First-principles data

At the r²SCAN-D4//ωB97X-D3(BJ) level, the gas-phase reaction Hf(CH3)2Cp2 + Si(NH2)4 → Hf(CH3)2(NH2)Cp + Si(NH2)3(cyclo[CHCHCHCHCH]) (second reactant: a molecular model of an amino group; surface modeled: silicon nitride) (remark: not checked against measurements; the saddle lies below the separated products; another of the model's groups binds in the highest saddle, which may lie too low; a lower saddle may exist) shows a Δ‡H at 298 K (singlet PES, referenced to separated reactants) of 130.3 kJ mol⁻¹.
According to r²SCAN-D4//ωB97X-D3(BJ), the gas-phase conversion of TaHI4 to TaH2I3 via protonolysis by H2 with release of HI (remark: the same calculation in ωB97M-V missed its lab check on activation energies) has a Δ‡H at 298 K (singlet PES, referenced to separated reactants) of 130.5 kJ mol⁻¹.
According to r²SCAN-D4//ωB97X-D3(BJ), the gas-phase protolysis SiHCl3 + PH3 → PH2SiHCl2 + HCl (remark: the same calculation in ωB97M-V missed its lab check on activation energies) has a Δ‡H at 298 K (singlet PES, referenced to separated reactants) of 142.0 kJ mol⁻¹.
At the r²SCAN-D4//ωB97X-D3(BJ) level, the gas-phase conversion of HfF3I to HfF2I2 via protonolysis by HI with release of HF (remark: the same calculation in ωB97M-V missed its lab check on activation energies; the saddle lies below the separated products) shows a Δ‡H at 298 K (singlet PES, referenced to separated reactants) of 20.5 kJ mol⁻¹.